{"compound": "KMo3S3", "space_group": "P63/m", "system": "wavelength: 633, thickness: 10", "method": "r²SCAN+rVV10", "red–green coordinate a*": 0.00, "b*": -9, "CIELAB chroma C*ab": 9, "solar absorptance of a flat surface [%]": 64, "visible light transmission (VLT) at 10 nm film thickness [%]": 45, "width of the hyperbolic energy window [eV]": 0.49}
{"compound": "Cs2O4SiZn", "space_group": "#82", "system": "species: H2O", "method": "r²SCAN", "energy released on H2O uptake [eV per molecule]": 0.91, "H2O mass uptake (step 1) [%]": 6.4}